First-principles data

PET-MAD-S 1.6 (machine-learned potential) run on ordered InP0.5As0.5(11-20) surface (space group P3m1), 4.2 Å film finished: surface energy = 0.50 J/m2
r2SCAN run on InAl2P2As(11-20) surface (space group P3m1), 10.0 Å film (remark: doubtful: it includes the strain energy of another functional's geometry) finished: surface energy = 0.82 J/m2
PBEsol run on ordered Mg0.25Zn0.75O(11-20) surface (space group P3m1), 4.9 Å film finished: surface energy = 1.17 J/m2
SevenNet-0 (machine-learned potential) run on TiCoNiSi6(100) surface (space group I4mm), 7.2 Å film finished: surface energy = 1.09 J/m2
vdW-DF run on WC-type NbN(11-20) surface (space group P-6m2), 8.9 Å film (remark: doubtful: it includes the strain energy of another functional's geometry) finished: surface energy = 2.93 J/m2
PET-OMat-S (machine-learned potential) run on ordered ZnS0.5Se0.5(11-20) surface (space group P3m1), 9.9 Å film finished: surface energy = 0.31 J/m2
r2SCAN run on YNi2B2C(100) surface (space group I4/mmm), 7.1 Å film (remark: doubtful: it includes the strain energy of another functional's geometry) finished: surface energy = 2.35 J/m2
LDA run on Na2CdSnTe4(100) surface (space group I-42m), 8.2 Å film (remark: doubtful: it includes the strain energy of another functional's geometry) finished: surface energy = 0.31 J/m2
SevenNet-l3i5 (machine-learned potential) run on MgGaN(100) surface (space group P4/nmm), 6.3 Å film finished: surface energy = 0.74 J/m2
PBEsol run on Al3As2Sb(100) surface (space group Imm2), 6.2 Å film finished: surface energy = 0.77 J/m2
RPBE run on Mn (space group Fm-3m), (111) surface, 6.1 Å film (remark: doubtful: it includes the strain energy of another functional's geometry) finished: surface energy = 2.71 J/m2
PBEsol+D3(BJ) run on chalcopyrite MgSiAs2(110) surface, 8.4 Å film (remark: doubtful: it includes the strain energy of another functional's geometry) finished: surface energy = 0.99 J/m2